First-principles data

Formula & Space group & System & Method & E$_{vac}$ − E$_F$ [eV] & observed \\
\hline
nickel monoaluminide & - & slab model of the (110) surface, with a thickness of about 14 Å & PBE & 4.75 & - \\
monoclinic InAsS$_4$ & P2/m & 2D form, 2 layers thick & PBE+D3(BJ) & 6.11 & - \\
cobalt metal & - & slab model of the (111) surface, with a thickness of about 8 Å & AM05 & 4.91 & - \\
niobium(II) oxide & - & slab model of the (110) surface, roughly 8 Å in thickness, outermost Nb sites occupied by Ru & PBE & 4.93 & - \\
tetragonal copper monoxide(101) & P4$_2$/mmc & 5.1 Å thick layer & r²SCAN & 5.69 & CuO (C2/c): work function = 5.34 eV (photoemission) \\
ordered RuGe$_{0.5}$Si$_{0.5}$ & - & slab model of the (100) surface, roughly 10 Å in thickness, outermost Ge sites occupied by Pd & PBE & 4.59 & - \\
tetragonal TiCoNiSi$_2$(100) & I$\bar{4}$m2 & 7.1 Å thick layer & PBEsol & 4.52 & - \\
orthorhombic HfTiN(100) & Pmn2$_1$ & 6.2 Å thick layer & PBE & 3.20 & - \\